Calculated properties

Crystal  Symmetry  System  Functional  Remark  Result
InBi2Se4Cl  C2/m, no. 12  neutral selenium monovacancy (next to 1 Bi and 2 In), 24-atom supercell, elemental reference states  rVV10+SOC  doubtful: it includes the strain energy of another functional's geometry  defect formation energy 1.69 eV
CsPH  P1, no. 1  rubidium atom occupying a cesium lattice site (10-fold site), substituted fraction x = 1/12  DD-r2SCANH  -  calculated widest gap near the Fermi level 3.860 eV; calculated gap between filled and empty levels 3.860 eV
NiCo6Rh  P4/mmm, no. 123  -  PBEsol+DMFT  -  largest lasting moment of a d shell in the paramagnet 0.835 μB; largest instantaneous moment of a d shell 1.635 μB; mass enhancement of the quasiparticles 2.191
Zn8S3Se4Te  Pm, no. 6  antimony atom occupying a sulfur lattice site (site 1 of 3), substituted fraction x = 1/6  DFT (LDA)  doubtful  net spin moment of the cell 0.369 μB; largest spin moment on one atom 0.075 μB
zinc-blende InP  F-43m  Bi substituting for In, 1 in 16  DFT-r2SCAN  -  substitution energy 2.04 eV
UTi2O6  C2/m  Sc substituting for Ti, 1 in 8  DFT-r2SCAN  doubtful  density of states within about 0.4 eV of the Fermi level 0.253 states/eV per atom; spin polarisation near the Fermi level 75.48 %
FrPbBi  Imm2  -  DFT-PBEsol  -  bulk modulus 12 GPa
Zn3CdS3Se (010)  Cm, no. 8  film thickness 9.8 Å  DFT (LDA)  -  ionization potential 6.21 eV
Ni5Pd3B4  Cm  -  BEEF-vdW  doubtful: the cell and its end members may not have kept one structure  energy of mixing from Pd2B and Ni2B in the Pnnm structure 78.77 meV/atom
AlGaAsSb (010)  Pmm2, no. 25  film thickness 14.6 Å  HISS  -  calculated band gap 1.25 eV
GaZnAsS  R3m, no. 160  germanium atom occupying a gallium lattice site, substituted fraction x = 1/13  DFT-PBEsol  doubtful  substitution energy 1.45 eV
H3Sn2PCO3Cl2  P-1, no. 2  germanium atom occupying a phosphorus lattice site, substituted fraction x = 1/4  DFT-HSE06  doubtful: it includes the strain energy of another functional's geometry  substitution energy 3.90 eV